Relaxed structures from a DFT study of Si on Al's site at the As core of the 30° Shockley partial in AlAs (F-43m)

They can include metastable forms and reference structures, such as a clean host or a free molecule. Learned potentials proposed many of the starting structures, and made any amorphous part.

The defect in the dipole's cell (Al287As288Si, charge -1), relaxed in r2SCAN:
576
Lattice="21.4726 -19.6914 0.9582 20.3661 19.6914 -0.876 0 0 16.0645" pbc="T T T"
As 12.516 9.415 -0.374
Al 14.852 10.228 -0.252
Al 28.775 10.251 -0.316
As 17.218 6.139 -0.205
As 24.19 6.137 -0.175
Al 19.542 6.953 -0.172
Al 26.501 6.956 -0.231
As 19.522 9.413 -0.184
As 26.471 9.415 -0.234
Al 21.843 10.233 -0.18
As 14.88 12.692 -0.225
Al 24.171 13.521 -0.179
Al 17.275 3.681 -0.138
Al 24.258 3.679 -0.119
As 21.854 12.694 -0.142
Al 17.213 13.51 -0.149
As 17.277 15.969 -0.058
As 24.228 15.979 -0.088
Al 15.131 0.406 0.017
Al 22.07 0.401 0.027
Al 19.611 16.806 -0.033
As 12.846 -0.423 0.078
Al 26.908 -2.864 0.223
Al 12.959 -2.861 0.277
As 29.343 -6.958 0.384
As 31.692 -3.601 0.371
Al 10.708 -6.192 0.458
Al 31.672 -6.086 0.475
As 10.648 -3.731 0.469
As 8.402 -6.995 0.584
Al 6.167 -2.839 0.694
Al 34.046 -2.821 0.83
As 6.26 -0.39 0.879
Al 3.986 0.431 0.944
As 41.255 -0.423 1.088
Al 38.964 0.412 1.143
As 34.207 -0.377 1.231
As 4.247 2.883 1.212
Al 6.62 3.65 1.288
As 6.663 6.124 1.384
Al 34.544 3.749 1.479
As 34.586 6.199 1.513
As 32.236 3.022 1.636
Al 9.006 6.921 1.554
Al 11.348 10.261 1.61
As 11.408 2.774 1.682
As 13.698 6.118 1.71
Al 29.956 7.015 1.656
As 29.939 9.463 1.674
Al 13.732 3.648 1.786
Al 27.724 3.686 1.828
As 20.712 6.137 1.843
As 27.665 6.148 1.77
Al 16.03 6.943 1.79
Al 23.029 6.956 1.833
As 16.023 9.408 1.768
As 23.004 9.417 1.824
Al 18.352 10.228 1.821
Al 25.32 10.237 1.783
As 25.321 12.701 1.818
As 30.079 -0.432 1.918
As 18.456 2.863 1.889
As 25.421 2.86 1.893
Al 20.774 3.678 1.902
As 18.373 12.69 1.859
Al 20.698 13.515 1.875
Al 23.082 16.818 1.935
As 9.479 -0.653 1.99
As 23.258 -0.423 2.035
Al 18.583 0.408 2.035
Al 25.562 0.402 2.003
As 20.758 15.975 1.963
As 16.273 -0.41 2.064
Al 11.664 0.333 2.092
As 18.755 -16.816 2.213
Al 21.072 -15.987 2.178
Al 21.142 -6.149 2.248
As 21.08 -3.692 2.176
Al 16.423 -2.863 2.191
Al 23.397 -2.878 2.181
As 21.144 -13.526 2.252
Al 16.529 -12.689 2.309
Al 23.469 -12.708 2.263
As 16.534 -10.234 2.329
As 23.493 -10.246 2.286
Al 18.848 -9.421 2.285
Al 25.824 -9.439 2.33
As 18.825 -6.964 2.263
As 25.815 -6.976 2.297
Al 14.178 -6.149 2.334
As 14.12 -3.693 2.274
As 28.098 -3.693 2.271
Al 30.421 -2.834 2.307
Al 32.209 0.669 2.303
Al 11.889 -9.428 2.446
Al 28.142 -6.152 2.367
As 30.499 -10.286 2.47
As 11.87 -6.97 2.456
As 32.841 -6.949 2.515
Si 9.55 -2.898 2.456
Al 7.274 -6.197 2.616
Al 35.185 -6.16 2.73
As 7.321 -3.722 2.676
As 35.241 -3.699 2.819
Al 37.596 -2.887 2.916
Al 7.502 0.363 2.928
As 2.867 -0.411 2.966
Al 0.568 0.418 3.033
As 37.809 -0.432 3.127
Al 35.51 0.371 3.223
As 7.805 2.81 3.31
As 35.663 2.854 3.446
Al 33.43 7.007 3.534
Al 10.171 3.576 3.617
As 10.179 6.067 3.597
As 12.515 9.411 3.642
Al 31.142 3.828 3.675
As 31.102 6.262 3.661
Al 12.507 6.931 3.694
Al 28.781 10.244 3.702
As 14.943 2.853 3.83
As 28.888 2.861 3.824
As 17.213 6.133 3.812
As 24.193 6.137 3.838
Al 19.538 6.95 3.844
Al 26.503 6.961 3.782
As 19.52 9.41 3.831
As 26.472 9.419 3.782
Al 14.848 10.231 3.764
Al 21.842 10.231 3.836
As 14.873 12.698 3.792
Al 24.173 13.516 3.845
As 21.948 2.858 3.917
Al 17.27 3.674 3.88
Al 24.255 3.678 3.893
As 21.855 12.692 3.872
Al 17.208 13.512 3.869
As 24.235 15.977 3.913
As 19.785 -0.418 4.036
As 26.691 -0.423 4.043
Al 22.086 0.401 4.026
Al 28.993 0.381 3.962
As 17.267 15.972 3.965
Al 19.601 16.807 3.983
Al 15.096 0.403 4.071
As 22.225 -16.81 4.177
Al 17.599 -15.996 4.235
Al 24.561 -15.988 4.185
As 17.598 -3.693 4.195
As 24.577 -3.701 4.211
Al 19.906 -2.872 4.17
Al 26.899 -2.871 4.246
As 12.779 -0.421 4.184
As 17.67 -13.53 4.301
As 24.631 -13.525 4.272
Al 19.986 -12.708 4.267
Al 26.97 -12.722 4.337
As 20.004 -10.246 4.29
Al 15.375 -9.423 4.344
Al 22.326 -9.429 4.29
As 15.351 -6.97 4.325
As 22.31 -6.97 4.265
Al 24.635 -6.159 4.291
Al 17.66 -6.148 4.267
Al 12.962 -2.863 4.274
As 27 -10.252 4.352
As 13.064 -10.239 4.425
As 29.346 -6.953 4.4
As 31.705 -3.592 4.383
Al 29.335 -9.432 4.454
Al 10.695 -6.171 4.47
Al 31.676 -6.082 4.489
As 10.636 -3.678 4.453
As 8.398 -6.995 4.618
Al 6.187 -2.872 4.761
Al 34.082 -2.852 4.832
As 6.348 -0.422 4.944
Al 32.275 0.669 4.892
Al 4.043 0.421 4.987
As 41.224 -0.42 5.1
Al 38.924 0.412 5.17
As 4.255 2.878 5.233
As 34.41 -0.444 5.264
Al 6.613 3.669 5.303
As 6.662 6.136 5.396
Al 34.565 3.755 5.475
As 34.593 6.203 5.521
Al 9.006 6.927 5.57
Al 11.347 10.262 5.625
As 11.393 2.782 5.711
As 32.277 3.001 5.655
As 13.694 6.115 5.729
Al 29.95 7.019 5.688
As 29.938 9.462 5.699
Al 13.735 3.645 5.809
Al 27.714 3.687 5.816
As 27.659 6.149 5.783
Al 16.028 6.941 5.806
Al 23.028 6.948 5.847
As 16.021 9.405 5.781
As 22.995 9.406 5.84
Al 18.351 10.225 5.836
Al 25.31 10.219 5.803
As 25.299 12.673 5.842
As 18.466 2.861 5.901
As 25.413 2.859 5.904
Al 20.781 3.677 5.916
As 20.712 6.134 5.857
As 18.372 12.686 5.871
Al 20.696 13.512 5.889
Al 23.08 16.814 5.948
As 16.341 -0.423 6.044
As 30.272 -0.365 5.962
Al 18.631 0.407 6.031
Al 25.53 0.401 6.03
As 20.756 15.972 5.97
As 23.235 -0.426 6.055
As 18.745 -16.816 6.23
Al 21.067 -15.988 6.195
As 21.076 -3.694 6.191
Al 16.431 -2.878 6.194
Al 23.393 -2.88 6.197
As 21.141 -13.525 6.268
Al 16.533 -12.687 6.321
Al 23.467 -12.705 6.279
As 16.534 -10.232 6.344
As 23.494 -10.242 6.302
Al 18.848 -9.42 6.3
Al 25.826 -9.433 6.35
As 18.823 -6.964 6.278
As 25.822 -6.967 6.315
Al 14.189 -6.172 6.338
Al 21.139 -6.15 6.264
As 14.129 -3.719 6.263
As 28.122 -3.671 6.284
Al 30.45 -2.796 6.32
Al 11.646 0.374 6.251
Al 11.896 -9.455 6.441
As 11.887 -7.009 6.431
Al 28.152 -6.137 6.383
As 30.498 -10.283 6.486
As 32.838 -6.948 6.531
Al 9.527 -2.982 6.622
Al 7.241 -6.212 6.654
As 7.235 -3.769 6.747
Al 35.181 -6.159 6.755
As 35.226 -3.697 6.858
Al 37.578 -2.878 6.939
As 2.85 -0.413 6.964
Al 0.558 0.42 7.026
Al 7.359 0.429 7.05
As 37.756 -0.418 7.171
As 9.547 -0.598 7.284
Al 35.458 0.437 7.303
As 7.778 2.855 7.337
As 35.658 2.897 7.474
Al 33.429 6.994 7.548
As 10.175 6.08 7.615
Al 10.169 3.595 7.651
Al 31.119 3.759 7.667
As 31.111 6.209 7.668
Al 12.507 6.937 7.712
As 12.514 9.415 7.657
Al 28.772 10.241 7.723
As 14.97 2.857 7.842
As 28.851 2.883 7.831
As 17.22 6.141 7.827
Al 26.501 6.948 7.802
As 19.517 9.411 7.847
As 26.469 9.405 7.8
Al 14.85 10.227 7.779
As 14.877 12.691 7.805
Al 29.024 0.432 7.914
As 21.951 2.856 7.936
Al 17.288 3.684 7.892
Al 24.26 3.676 7.912
As 24.189 6.133 7.856
Al 19.543 6.953 7.86
Al 21.838 10.228 7.853
As 21.841 12.686 7.891
Al 17.21 13.508 7.881
Al 24.156 13.508 7.865
As 24.183 15.965 7.946
As 26.723 -0.414 8.031
As 17.272 15.968 7.97
Al 19.604 16.805 7.994
As 12.996 -0.463 8.131
As 19.783 -0.418 8.063
Al 15.241 0.412 8.055
Al 22.083 0.4 8.053
As 22.223 -16.81 8.191
Al 24.559 -15.986 8.205
As 17.595 -3.695 8.211
As 24.581 -3.694 8.225
Al 19.904 -2.873 8.186
Al 17.603 -15.985 8.257
As 17.668 -13.521 8.32
As 24.63 -13.525 8.286
Al 19.985 -12.703 8.284
As 20.004 -10.241 8.307
Al 22.325 -9.425 8.306
As 15.348 -6.975 8.344
As 22.31 -6.965 8.281
Al 17.657 -6.151 8.285
Al 24.636 -6.154 8.307
Al 13.015 -2.923 8.298
Al 26.906 -2.865 8.255
Al 26.971 -12.73 8.361
As 26.999 -10.258 8.371
As 13.057 -10.247 8.442
Al 15.369 -9.43 8.361
As 29.343 -6.955 8.417
As 31.692 -3.599 8.403
Al 29.332 -9.434 8.471
Al 10.748 -6.304 8.485
Al 31.672 -6.085 8.507
As 10.777 -3.895 8.477
As 8.406 -7.011 8.635
Al 6.118 -2.877 8.78
Al 34.047 -2.82 8.861
As 6.181 -0.419 9
Al 3.93 0.435 9.027
As 41.239 -0.423 9.101
Al 38.952 0.414 9.164
As 34.208 -0.375 9.26
As 4.236 2.884 9.259
Al 6.609 3.657 9.354
As 6.659 6.128 9.427
Al 34.542 3.753 9.512
As 34.582 6.204 9.548
Al 9.003 6.927 9.595
Al 11.347 10.263 9.643
As 11.445 2.81 9.707
As 32.234 3.022 9.668
As 13.71 6.136 9.742
Al 29.954 7.006 9.69
As 29.941 9.45 9.709
Al 13.766 3.673 9.818
As 27.663 6.142 9.803
Al 16.04 6.953 9.822
As 16.024 9.414 9.8
Al 25.312 10.225 9.817
As 9.616 -0.628 9.857
As 18.469 2.865 9.919
As 25.42 2.857 9.926
Al 20.783 3.68 9.932
Al 27.723 3.681 9.861
As 20.713 6.137 9.874
Al 23.029 6.952 9.865
As 22.998 9.409 9.856
Al 18.352 10.229 9.854
As 18.365 12.689 9.891
As 25.308 12.68 9.853
Al 20.687 13.51 9.909
As 30.077 -0.431 9.951
Al 25.561 0.4 10.037
As 20.731 15.968 9.995
Al 23.047 16.809 9.976
As 16.356 -0.419 10.092
As 23.256 -0.423 10.071
Al 11.814 0.389 10.081
Al 18.64 0.411 10.066
As 18.75 -16.814 10.245
Al 21.067 -15.984 10.21
As 21.075 -3.691 10.21
Al 16.45 -2.875 10.223
Al 23.394 -2.878 10.214
As 21.14 -13.523 10.283
Al 16.526 -12.687 10.342
Al 23.466 -12.705 10.296
As 23.491 -10.244 10.318
Al 18.844 -9.419 10.318
As 18.821 -6.962 10.298
As 25.813 -6.975 10.331
Al 21.138 -6.148 10.282
As 14.161 -3.722 10.309
As 28.097 -3.692 10.304
Al 30.42 -2.833 10.34
Al 32.209 0.669 10.336
As 16.529 -10.231 10.365
Al 25.822 -9.439 10.367
Al 14.193 -6.175 10.364
Al 28.141 -6.152 10.401
As 30.497 -10.282 10.504
Al 11.905 -9.476 10.479
As 11.904 -7.042 10.49
As 32.841 -6.948 10.547
Al 9.597 -3.029 10.458
Al 7.25 -6.188 10.659
As 7.269 -3.742 10.733
Al 35.185 -6.16 10.762
As 35.24 -3.698 10.85
Al 37.595 -2.886 10.948
As 2.778 -0.419 11.001
Al 7.549 0.337 10.973
Al 0.507 0.424 11.062
As 37.807 -0.431 11.156
Al 35.508 0.373 11.253
As 7.834 2.79 11.343
As 35.659 2.856 11.48
As 10.186 6.07 11.625
Al 33.431 7.007 11.579
Al 10.2 3.579 11.663
Al 31.142 3.826 11.709
As 31.102 6.26 11.697
Al 12.512 6.938 11.727
As 12.516 9.417 11.674
Al 28.779 10.248 11.731
As 17.221 6.14 11.843
Al 26.503 6.959 11.815
As 26.473 9.415 11.814
Al 14.85 10.234 11.797
As 14.871 12.7 11.825
As 14.966 2.862 11.859
As 28.887 2.86 11.858
Al 17.286 3.682 11.909
Al 24.256 3.678 11.927
As 24.193 6.136 11.872
Al 19.544 6.953 11.876
As 19.52 9.411 11.863
Al 21.84 10.23 11.869
As 21.847 12.688 11.905
Al 17.205 13.512 11.903
Al 24.162 13.515 11.873
As 24.203 15.97 11.949
Al 28.992 0.381 11.997
As 21.949 2.858 11.952
As 17.261 15.972 12
Al 19.594 16.806 12.022
As 12.893 -0.437 12.136
As 19.791 -0.416 12.089
As 26.689 -0.423 12.078
Al 15.167 0.41 12.066
Al 22.091 0.402 12.068
As 22.211 -16.807 12.212
Al 24.549 -15.981 12.228
As 17.598 -3.691 12.246
As 24.574 -3.699 12.245
Al 19.906 -2.872 12.211
Al 17.595 -15.993 12.268
As 17.666 -13.527 12.335
As 24.625 -13.52 12.305
Al 19.983 -12.705 12.3
As 20.001 -10.243 12.324
Al 22.323 -9.427 12.323
As 22.307 -6.967 12.298
Al 24.633 -6.158 12.325
Al 17.659 -6.147 12.308
Al 12.981 -2.892 12.299
Al 26.897 -2.871 12.279
Al 26.969 -12.727 12.383
As 26.999 -10.255 12.388
Al 15.372 -9.421 12.385
As 15.35 -6.968 12.374
As 29.346 -6.953 12.433
As 31.706 -3.591 12.415
As 13.064 -10.24 12.483
Al 29.334 -9.432 12.49
Al 10.73 -6.214 12.488
Al 31.676 -6.082 12.522
As 10.719 -3.782 12.493
As 8.41 -6.998 12.641
Al 6.144 -2.86 12.77
Al 34.084 -2.852 12.865
As 6.23 -0.407 12.929
Al 32.278 0.668 12.925
Al 3.966 0.428 12.994
As 41.201 -0.421 13.142
Al 38.908 0.412 13.207
As 34.414 -0.444 13.298
As 4.249 2.879 13.262
Al 6.631 3.628 13.346
As 6.667 6.108 13.43
Al 34.565 3.755 13.512
As 34.593 6.204 13.564
Al 9.008 6.917 13.603
As 11.441 2.806 13.729
As 32.277 3 13.689
Al 29.951 7.023 13.721
As 29.939 9.466 13.73
Al 11.347 10.261 13.659
As 9.455 -0.546 13.753
Al 13.753 3.668 13.835
As 13.709 6.134 13.758
As 27.66 6.151 13.817
Al 16.038 6.953 13.837
As 16.026 9.414 13.814
Al 25.314 10.228 13.831
As 18.464 2.864 13.938
As 25.413 2.861 13.939
Al 27.714 3.689 13.85
As 20.713 6.136 13.891
Al 23.029 6.952 13.88
As 22.999 9.41 13.872
Al 18.355 10.229 13.869
As 18.373 12.689 13.905
As 25.31 12.683 13.865
Al 20.697 13.514 13.922
As 30.274 -0.365 13.995
Al 20.779 3.678 13.951
As 20.756 15.972 14.009
Al 23.08 16.813 13.984
As 16.318 -0.414 14.098
As 23.233 -0.425 14.098
Al 11.639 0.355 14.097
Al 18.614 0.409 14.078
Al 25.529 0.402 14.067
Al 21.058 -15.985 14.229
As 21.076 -3.692 14.231
Al 16.42 -2.868 14.243
Al 23.392 -2.879 14.234
As 18.738 -16.816 14.263
As 21.138 -13.523 14.301
Al 23.464 -12.702 14.313
As 23.493 -10.24 14.334
Al 18.847 -9.418 14.337
As 18.822 -6.961 14.318
As 25.822 -6.966 14.347
Al 21.138 -6.149 14.301
As 14.115 -3.698 14.33
As 28.123 -3.671 14.316
Al 16.533 -12.684 14.358
As 16.533 -10.229 14.384
Al 25.826 -9.432 14.383
Al 14.181 -6.151 14.383
Al 28.153 -6.137 14.416
Al 30.451 -2.796 14.352
As 30.499 -10.29 14.518
Al 11.892 -9.433 14.499
As 11.878 -6.982 14.503
Al 9.528 -2.839 14.469
As 32.838 -6.949 14.564
Al 7.249 -6.178 14.661
As 7.264 -3.737 14.737
Al 35.18 -6.16 14.789
As 35.227 -3.697 14.893
Al 37.579 -2.879 14.977
As 2.826 -0.415 14.996
Al 7.553 0.35 14.954
Al 0.545 0.421 15.065
As 37.759 -0.42 15.216
Al 35.461 0.434 15.341
As 7.816 2.804 15.367
As 35.66 2.893 15.508
As 10.183 6.07 15.644
Al 33.428 7.004 15.589
Al 10.181 3.579 15.665
Al 31.12 3.763 15.7
As 31.112 6.214 15.702
Al 12.509 6.936 15.742
Al 29.027 0.434 15.946
As 14.955 2.859 15.876
As 28.853 2.885 15.863
As 21.948 2.858 15.971
As 19.764 -0.415 16.109
As 26.727 -0.413 16.064
As 22.221 -16.809 16.221
Al 24.559 -15.984 16.23
Al 19.899 -2.87 16.225
Al 17.604 -15.987 16.292
As 24.63 -13.523 16.317
Al 19.987 -12.704 16.318
As 20.007 -10.242 16.34
Al 22.327 -9.426 16.339
As 22.313 -6.966 16.314
Al 24.638 -6.153 16.339
Al 17.653 -6.145 16.324
As 17.589 -3.688 16.256
As 24.585 -3.694 16.258
As 17.671 -13.524 16.353
Al 26.975 -12.735 16.385
As 27.001 -10.262 16.399
Al 15.367 -9.419 16.399
As 15.341 -6.962 16.386
As 13.055 -10.232 16.491
Al 29.334 -9.437 16.502
